First-principles data

LAK on r²SCAN geometries predicts that a Zn atom (bonded to 4 O; 2.50 Å from the defect) at interstitial H (charge +1; as a hydroxyl; nearest metals Ga at 2.3 Å, Ga at 2.3 Å, Zn at 2.5 Å, In at 2.9 Å and In at 3.0 Å) in underdense amorphous InGaZnO4 of density 5.53 g/cm³ (remark: such values missed their lab check; a learned potential made the glass; includes a lasting rearrangement of the glass) has a quadrupole coupling C_Q of ⁶⁷Zn of 15.3 MHz.